Relaxed structures from a DFT study of P on Ge's site at the 90° Shockley partial in Ge (Fd-3m)

They can include metastable forms and reference structures, such as a clean host or a free molecule. Learned potentials proposed many of the starting structures, and made any amorphous part.

The defect in the dipole's cell (Ge575P, charge -1), relaxed in r2SCAN:
576
Lattice="19.6666 -19.7399 -0.006 21.9507 19.7399 -0.0039 0 0 16.0607" pbc="T T T"
Ge 17.182 -13.568 0.034
Ge 24.105 -13.56 0.037
Ge 19.493 -12.743 0.029
Ge 26.371 -12.689 0.031
Ge 12.451 -10.301 0.024
Ge 7.801 -6.955 0.048
Ge 10.132 -6.048 0.044
Ge 32.063 3.465 0.03
Ge 32.069 6.003 0.023
Ge 34.398 6.929 0.032
Ge 27.413 9.452 -0.001
Ge 22.746 10.28 -0.006
Ge 29.755 10.279 0.025
Ge 15.825 12.726 0.013
Ge 22.713 12.742 0.03
Ge 18.102 13.57 0.028
Ge 25.026 13.564 0.041
Ge 21.939 -16.859 0.087
Ge 17.281 -16.029 0.067
Ge 10.122 -3.523 0.068
Ge 33.141 -2.998 0.066
Ge 5.28 -2.873 0.106
Ge 39.613 -0.417 0.14
Ge 36.923 2.866 0.07
Ge 9.041 3.031 0.115
Ge 4.541 3.727 0.094
Ge 18.01 16.02 0.075
Ge 24.925 16.025 0.081
Ge 20.278 16.863 0.079
Ge 32.589 -0.616 0.249
Ge 2.593 0.42 0.184
Ge 37.246 0.403 0.172
Ge 4.947 -0.411 0.258
Ge 9.491 0.652 0.543
Ge 11.864 0.67 1.495
Ge 30.275 -0.624 1.559
Ge 16.442 -0.415 1.776
Ge 18.8 0.414 1.847
Ge 29.774 -10.22 1.945
Ge 32.083 -7.087 1.944
Ge 27.519 -6.186 1.935
Ge 20.763 -3.705 1.92
Ge 27.58 -3.749 1.907
Ge 13.728 -3.633 1.901
Ge 29.885 -3.02 1.883
Ge 16.13 -2.865 1.901
Ge 23.091 -2.863 1.918
Ge 23.335 -0.407 1.884
Ge 25.666 0.431 1.861
Ge 19.094 2.867 1.902
Ge 26.051 2.874 1.925
Ge 12.307 3.053 1.867
Ge 28.455 3.65 1.933
Ge 21.428 3.706 1.918
Ge 14.619 3.76 1.884
Ge 14.677 6.201 1.925
Ge 16.976 7.008 1.945
Ge 10.121 7.106 1.943
Ge 13.664 -13.603 2.048
Ge 20.661 -13.567 2.043
Ge 15.989 -12.756 2.036
Ge 22.953 -12.735 2.038
Ge 15.967 -10.282 2.004
Ge 22.914 -10.28 1.997
Ge 18.295 -9.461 1.995
Ge 11.287 -9.434 2.034
Ge 25.203 -9.436 1.989
Ge 18.328 -6.995 1.957
Ge 25.221 -6.992 1.955
Ge 11.303 -6.922 2.039
Ge 20.656 -6.167 1.953
Ge 34.346 -6.218 2.022
Ge 13.661 -6.12 1.958
Ge 28.534 6.127 1.976
Ge 21.541 6.168 1.952
Ge 7.851 6.259 2.05
Ge 30.904 6.896 2.026
Ge 23.872 6.994 1.964
Ge 30.921 9.411 2.031
Ge 16.994 9.455 1.978
Ge 23.908 9.459 1.998
Ge 12.432 10.241 1.951
Ge 19.29 10.286 1.993
Ge 26.238 10.276 2.011
Ge 19.251 12.741 2.03
Ge 26.215 12.749 2.043
Ge 21.545 13.57 2.041
Ge 18.475 -16.854 2.083
Ge 20.767 -16.024 2.084
Ge 6.591 -6.153 2.062
Ge 34.282 -3.782 2.067
Ge 6.513 -3.676 2.099
Ge 36.517 -2.881 2.076
Ge 8.83 -2.771 2.114
Ge 40.728 0.421 2.147
Ge 33.363 2.751 2.071
Ge 5.691 2.895 2.112
Ge 35.684 3.66 2.068
Ge 7.911 3.827 2.111
Ge 21.442 16.027 2.081
Ge 23.733 16.855 2.094
Ge 1.466 -0.421 2.176
Ge 36.117 -0.434 2.198
Ge 33.696 0.284 2.268
Ge 6.06 0.443 2.286
Ge 8.437 -0.326 2.479
Ge 12.928 -0.311 3.58
Ge 29.233 0.314 3.642
Ge 26.842 -0.413 3.808
Ge 15.325 0.427 3.759
Ge 28.627 -7.022 3.943
Ge 30.941 -6.315 3.939
Ge 30.939 -3.914 3.905
Ge 17.276 -3.702 3.917
Ge 24.212 -3.691 3.926
Ge 19.633 -2.876 3.924
Ge 26.527 -2.863 3.905
Ge 12.559 -2.763 3.9
Ge 19.902 -0.42 3.874
Ge 22.244 0.429 3.895
Ge 29.629 2.763 3.92
Ge 15.666 2.875 3.885
Ge 22.554 2.882 3.928
Ge 17.984 3.701 3.912
Ge 24.915 3.71 3.937
Ge 11.258 3.936 3.9
Ge 18.087 6.163 3.949
Ge 11.262 6.338 3.938
Ge 13.577 7.041 3.94
Ge 17.183 -13.565 4.049
Ge 19.495 -12.741 4.044
Ge 26.372 -12.687 4.046
Ge 12.453 -10.294 4.041
Ge 19.461 -10.279 4.007
Ge 26.338 -10.254 4
Ge 14.791 -9.456 4.008
Ge 21.771 -9.449 4
Ge 28.627 -9.44 3.956
Ge 14.822 -6.971 3.971
Ge 21.801 -6.989 3.965
Ge 17.174 -6.169 3.96
Ge 24.11 -6.149 3.958
Ge 32.074 6.029 4.048
Ge 25.024 6.174 3.972
Ge 34.405 6.941 4.048
Ge 20.401 6.994 3.963
Ge 27.379 6.975 3.986
Ge 13.577 9.46 3.96
Ge 20.433 9.454 3.996
Ge 27.412 9.456 4.018
Ge 15.865 10.278 3.991
Ge 22.745 10.281 4.009
Ge 29.756 10.276 4.041
Ge 15.829 12.714 4.028
Ge 22.713 12.742 4.042
Ge 18.101 13.571 4.041
Ge 21.939 -16.858 4.098
Ge 17.284 -16.026 4.082
Ge 24.106 -13.559 4.052
Ge 7.803 -6.956 4.064
Ge 10.133 -6.048 4.06
Ge 10.122 -3.523 4.083
Ge 33.159 -3.003 4.098
Ge 5.282 -2.873 4.118
Ge 36.926 2.871 4.086
Ge 9.041 3.03 4.13
Ge 32.082 3.506 4.056
Ge 4.541 3.728 4.107
Ge 25.026 13.563 4.055
Ge 18.001 16.024 4.081
Ge 24.927 16.025 4.092
Ge 20.273 16.864 4.092
Ge 39.613 -0.416 4.16
Ge 2.595 0.421 4.184
Ge 37.246 0.409 4.19
Ge 4.948 -0.411 4.264
Ge 32.692 -0.619 4.458
Ge 9.491 0.652 4.559
Ge 11.862 0.67 5.511
Ge 30.351 -0.645 5.558
Ge 16.438 -0.415 5.796
Ge 25.756 0.42 5.848
Ge 27.53 -6.176 5.948
Ge 20.773 -3.701 5.934
Ge 27.591 -3.737 5.918
Ge 13.727 -3.632 5.917
Ge 29.906 -3.029 5.9
Ge 16.128 -2.865 5.918
Ge 23.106 -2.858 5.931
Ge 23.393 -0.405 5.884
Ge 18.794 0.416 5.873
Ge 19.093 2.869 5.919
Ge 26.072 2.87 5.934
Ge 12.306 3.052 5.883
Ge 28.478 3.633 5.941
Ge 21.427 3.709 5.938
Ge 14.618 3.761 5.902
Ge 14.675 6.202 5.944
Ge 15.971 -10.276 6.02
Ge 22.919 -10.274 6.012
Ge 29.775 -10.218 5.961
Ge 18.3 -9.457 6.01
Ge 25.209 -9.429 6.004
Ge 32.083 -7.077 5.958
Ge 18.333 -6.991 5.973
Ge 25.23 -6.984 5.969
Ge 20.663 -6.163 5.969
Ge 34.356 -6.234 6.04
Ge 13.661 -6.119 5.974
Ge 28.543 6.117 5.986
Ge 21.54 6.171 5.969
Ge 16.975 7.008 5.962
Ge 23.871 6.996 5.983
Ge 10.121 7.107 5.958
Ge 16.995 9.455 5.997
Ge 23.907 9.461 6.014
Ge 12.431 10.248 5.966
Ge 19.291 10.285 6.007
Ge 26.237 10.278 6.029
Ge 19.254 12.739 6.04
Ge 18.485 -16.849 6.095
Ge 20.775 -16.019 6.097
Ge 13.671 -13.592 6.065
Ge 20.666 -13.562 6.057
Ge 15.996 -12.749 6.052
Ge 22.958 -12.73 6.053
Ge 11.288 -9.432 6.051
Ge 11.303 -6.92 6.056
Ge 6.59 -6.151 6.075
Ge 34.298 -3.804 6.087
Ge 6.513 -3.675 6.113
Ge 36.528 -2.888 6.096
Ge 8.83 -2.771 6.129
Ge 40.763 0.429 6.146
Ge 33.383 2.769 6.1
Ge 5.69 2.896 6.126
Ge 35.702 3.674 6.086
Ge 7.911 3.828 6.125
Ge 7.851 6.26 6.065
Ge 30.908 6.902 6.051
Ge 30.921 9.416 6.052
Ge 26.214 12.751 6.059
Ge 21.548 13.568 6.053
Ge 21.447 16.024 6.089
Ge 23.737 16.854 6.104
Ge 1.488 -0.42 6.18
Ge 36.169 -0.435 6.239
Ge 6.056 0.443 6.298
Ge 33.784 0.325 6.419
Ge 8.435 -0.326 6.492
Ge 12.922 -0.312 7.596
Ge 29.325 0.305 7.693
Ge 26.909 -0.412 7.823
Ge 15.317 0.427 7.774
Ge 30.954 -3.899 7.937
Ge 17.281 -3.7 7.931
Ge 24.228 -3.682 7.94
Ge 19.64 -2.873 7.937
Ge 26.548 -2.856 7.923
Ge 12.557 -2.763 7.915
Ge 19.93 -0.418 7.882
Ge 22.288 0.424 7.901
Ge 29.653 2.762 7.938
Ge 15.665 2.873 7.901
Ge 22.566 2.88 7.94
Ge 17.982 3.702 7.928
Ge 11.257 3.938 7.916
Ge 19.467 -10.273 8.023
Ge 26.343 -10.248 8.016
Ge 14.794 -9.453 8.024
Ge 21.777 -9.443 8.016
Ge 28.632 -9.431 7.972
Ge 14.824 -6.968 7.986
Ge 21.809 -6.983 7.98
Ge 28.633 -7.011 7.961
Ge 30.947 -6.301 7.958
Ge 17.177 -6.167 7.975
Ge 24.12 -6.141 7.973
Ge 24.928 3.7 7.95
Ge 18.087 6.162 7.966
Ge 25.029 6.167 7.984
Ge 11.261 6.341 7.955
Ge 13.575 7.05 7.957
Ge 20.399 6.996 7.978
Ge 27.385 6.963 8
Ge 27.414 9.449 8.031
Ge 13.574 9.472 7.978
Ge 20.433 9.456 8.011
Ge 15.866 10.279 8.012
Ge 22.745 10.282 8.024
Ge 21.942 -16.855 8.114
Ge 17.3 -16.017 8.098
Ge 17.193 -13.557 8.064
Ge 24.109 -13.555 8.067
Ge 19.503 -12.735 8.06
Ge 26.375 -12.683 8.061
Ge 12.456 -10.29 8.057
Ge 7.8 -6.952 8.079
Ge 10.131 -6.047 8.075
Ge 10.12 -3.523 8.099
Ge 33.183 -3.004 8.11
Ge 5.282 -2.872 8.133
Ge 36.946 2.88 8.101
Ge 9.039 3.032 8.146
Ge 32.102 3.501 8.088
Ge 4.543 3.731 8.123
Ge 32.083 6.03 8.072
Ge 34.411 6.945 8.067
Ge 29.753 10.283 8.056
Ge 15.834 12.715 8.052
Ge 22.714 12.744 8.058
Ge 18.11 13.563 8.054
Ge 25.026 13.566 8.07
Ge 18.023 16.011 8.09
Ge 24.926 16.027 8.107
Ge 20.29 16.861 8.103
Ge 39.677 -0.413 8.159
Ge 2.599 0.423 8.199
Ge 37.342 0.427 8.182
Ge 4.95 -0.41 8.28
Ge 32.76 -0.624 8.544
Ge 9.486 0.653 8.575
Ge 11.858 0.67 9.526
Ge 30.417 -0.609 9.671
Ge 16.44 -0.414 9.804
Ge 20.78 -3.698 9.946
Ge 27.607 -3.721 9.942
Ge 13.728 -3.632 9.931
Ge 29.922 -2.994 9.926
Ge 16.129 -2.865 9.931
Ge 23.115 -2.855 9.946
Ge 23.43 -0.405 9.9
Ge 18.799 0.415 9.874
Ge 25.813 0.408 9.878
Ge 19.095 2.869 9.931
Ge 26.085 2.862 9.95
Ge 12.305 3.051 9.898
Ge 21.43 3.708 9.947
Ge 14.617 3.76 9.915
Ge 15.974 -10.275 10.035
Ge 22.924 -10.27 10.028
Ge 29.778 -10.21 9.978
Ge 18.302 -9.455 10.025
Ge 25.214 -9.422 10.02
Ge 32.081 -7.054 9.986
Ge 18.336 -6.989 9.987
Ge 25.238 -6.976 9.986
Ge 20.666 -6.16 9.982
Ge 27.538 -6.162 9.967
Ge 13.661 -6.118 9.988
Ge 28.49 3.618 9.962
Ge 28.548 6.107 10.003
Ge 14.676 6.2 9.957
Ge 21.541 6.17 9.981
Ge 16.976 7.005 9.978
Ge 23.872 6.994 9.994
Ge 10.122 7.114 9.974
Ge 16.997 9.452 10.014
Ge 23.907 9.46 10.028
Ge 12.431 10.265 9.986
Ge 19.292 10.284 10.023
Ge 26.237 10.277 10.041
Ge 18.49 -16.848 10.114
Ge 20.779 -16.017 10.114
Ge 13.678 -13.594 10.08
Ge 20.67 -13.559 10.074
Ge 16.001 -12.749 10.067
Ge 22.961 -12.726 10.069
Ge 11.289 -9.429 10.066
Ge 11.303 -6.918 10.071
Ge 6.589 -6.15 10.092
Ge 34.36 -6.224 10.064
Ge 34.317 -3.789 10.104
Ge 6.51 -3.674 10.13
Ge 36.56 -2.902 10.102
Ge 8.827 -2.77 10.145
Ge 33.409 2.742 10.134
Ge 5.691 2.898 10.143
Ge 35.715 3.671 10.104
Ge 7.911 3.831 10.141
Ge 7.853 6.264 10.081
Ge 30.905 6.914 10.061
Ge 30.92 9.423 10.063
Ge 19.257 12.737 10.059
Ge 26.213 12.75 10.073
Ge 21.551 13.568 10.07
Ge 21.45 16.024 10.107
Ge 23.74 16.856 10.122
Ge 1.497 -0.418 10.2
Ge 36.317 -0.445 10.213
Ge 40.777 0.43 10.17
Ge 6.053 0.444 10.317
Ge 33.985 0.305 10.418
Ge 8.431 -0.326 10.51
Ge 12.925 -0.311 11.609
Ge 29.401 0.267 11.846
Ge 15.322 0.426 11.786
Ge 17.28 -3.7 11.944
Ge 19.64 -2.874 11.947
Ge 26.551 -2.853 11.95
Ge 12.558 -2.763 11.93
Ge 19.92 -0.419 11.884
Ge 26.957 -0.415 11.879
Ge 22.272 0.424 11.893
Ge 15.666 2.874 11.914
Ge 22.564 2.879 11.95
Ge 17.984 3.7 11.941
Ge 11.257 3.937 11.93
Ge 19.466 -10.274 12.038
Ge 26.349 -10.239 12.032
Ge 14.794 -9.454 12.038
Ge 21.776 -9.444 12.03
Ge 28.639 -9.413 11.987
Ge 14.824 -6.969 12
Ge 21.808 -6.983 11.995
Ge 28.645 -6.988 11.981
Ge 17.177 -6.167 11.989
Ge 30.956 -6.243 11.985
Ge 24.119 -6.141 11.989
Ge 30.956 -3.822 11.984
Ge 24.23 -3.682 11.956
Ge 29.647 2.744 11.969
Ge 24.927 3.7 11.957
Ge 18.089 6.16 11.98
Ge 25.028 6.167 11.996
Ge 11.261 6.34 11.968
Ge 13.576 7.045 11.968
Ge 20.401 6.994 11.993
Ge 27.383 6.965 12.01
Ge 13.577 9.465 11.988
Ge 20.434 9.455 12.028
Ge 27.413 9.45 12.043
Ge 15.867 10.276 12.026
Ge 22.746 10.281 12.039
Ge 21.942 -16.854 12.132
Ge 17.299 -16.021 12.115
Ge 17.192 -13.561 12.081
Ge 24.112 -13.552 12.083
Ge 19.502 -12.736 12.075
Ge 26.378 -12.676 12.077
Ge 12.456 -10.292 12.071
Ge 7.8 -6.953 12.095
Ge 10.131 -6.047 12.091
Ge 10.12 -3.522 12.114
Ge 33.207 -2.932 12.119
Ge 36.949 2.871 12.12
Ge 32.078 3.519 12.08
Ge 4.544 3.733 12.14
Ge 32.08 6.039 12.071
Ge 34.411 6.943 12.079
Ge 29.754 10.281 12.072
Ge 15.836 12.712 12.069
Ge 22.713 12.743 12.075
Ge 18.112 13.56 12.073
Ge 25.026 13.565 12.086
Ge 18.024 16.008 12.115
Ge 24.925 16.026 12.125
Ge 20.291 16.86 12.122
Ge 5.28 -2.872 12.15
Ge 39.688 -0.415 12.186
Ge 2.594 0.423 12.225
Ge 37.359 0.419 12.22
Ge 9.039 3.031 12.161
P 32.815 -0.599 12.284
Ge 4.947 -0.41 12.301
Ge 9.487 0.652 12.59
Ge 11.861 0.669 13.541
Ge 16.443 -0.415 13.818
Ge 13.728 -3.633 13.946
Ge 16.13 -2.865 13.945
Ge 30.457 -0.558 13.933
Ge 23.38 -0.406 13.899
Ge 18.802 0.414 13.886
Ge 25.737 0.412 13.861
Ge 19.096 2.867 13.945
Ge 12.306 3.052 13.913
Ge 14.618 3.759 13.93
Ge 15.968 -10.282 14.05
Ge 22.918 -10.276 14.043
Ge 29.777 -10.213 13.99
Ge 18.297 -9.46 14.04
Ge 25.207 -9.429 14.035
Ge 32.08 -7.068 13.988
Ge 18.331 -6.993 14.002
Ge 25.228 -6.986 14.002
Ge 20.661 -6.165 13.997
Ge 27.524 -6.169 13.987
Ge 13.661 -6.119 14.003
Ge 20.772 -3.702 13.96
Ge 27.599 -3.733 13.964
Ge 23.104 -2.86 13.958
Ge 29.891 -2.947 13.979
Ge 26.069 2.862 13.962
Ge 28.473 3.632 13.972
Ge 21.43 3.706 13.96
Ge 28.54 6.115 14.015
Ge 14.677 6.2 13.971
Ge 21.542 6.169 13.996
Ge 16.977 7.005 13.993
Ge 23.873 6.993 14.007
Ge 10.121 7.111 13.987
Ge 16.997 9.452 14.029
Ge 23.907 9.459 14.043
Ge 12.433 10.255 13.992
Ge 19.292 10.284 14.04
Ge 18.485 -16.852 14.132
Ge 20.774 -16.02 14.132
Ge 13.666 -13.609 14.094
Ge 20.665 -13.564 14.089
Ge 15.991 -12.758 14.082
Ge 22.957 -12.731 14.084
Ge 11.288 -9.433 14.08
Ge 11.303 -6.921 14.085
Ge 6.589 -6.151 14.108
Ge 34.347 -6.21 14.061
Ge 34.305 -3.771 14.123
Ge 6.511 -3.674 14.146
Ge 36.55 -2.893 14.12
Ge 33.361 2.733 14.086
Ge 35.684 3.651 14.11
Ge 7.852 6.262 14.095
Ge 30.904 6.903 14.074
Ge 30.92 9.415 14.078
Ge 26.238 10.276 14.055
Ge 19.255 12.739 14.079
Ge 26.214 12.75 14.089
Ge 21.549 13.568 14.088
Ge 21.446 16.024 14.128
Ge 23.736 16.855 14.141
Ge 8.828 -2.77 14.161
Ge 1.486 -0.42 14.229
Ge 36.204 -0.446 14.197
Ge 40.76 0.425 14.206
Ge 5.691 2.896 14.159
Ge 7.911 3.829 14.156
Ge 33.809 0.264 14.256
Ge 6.054 0.443 14.334
Ge 8.433 -0.326 14.526
Ge 12.928 -0.312 15.624
Ge 29.057 0.323 15.765
Ge 15.325 0.426 15.801
Ge 12.559 -2.763 15.945
Ge 19.914 -0.42 15.904
Ge 26.733 -0.42 15.908
Ge 22.263 0.424 15.915
Ge 15.668 2.873 15.929
Ge 11.258 3.938 15.945
Ge 26.336 -10.256 16.046
Ge 21.769 -9.452 16.045
Ge 28.624 -9.443 16.002
Ge 14.821 -6.973 16.015
Ge 21.797 -6.993 16.011
Ge 28.622 -7.027 15.991
Ge 30.935 -6.325 15.994
Ge 17.174 -6.17 16.004
Ge 24.104 -6.153 16.004
Ge 30.929 -3.931 15.96
Ge 17.278 -3.702 15.96
Ge 24.201 -3.698 15.975
Ge 19.637 -2.876 15.964
Ge 26.511 -2.873 15.961
Ge 29.586 2.746 15.99
Ge 22.558 2.879 15.967
Ge 17.986 3.699 15.956
Ge 24.919 3.703 15.972
Ge 18.089 6.159 15.995
Ge 25.027 6.17 16.012
Ge 11.262 6.341 15.982
Ge 13.577 7.046 15.982
Ge 20.402 6.993 16.008
Ge 27.381 6.97 16.025
Ge 13.576 9.466 16.001
Ge 20.434 9.454 16.044
Ge 15.863 10.287 16.036
Ge 19.459 -10.282 16.053
Ge 14.789 -9.46 16.053
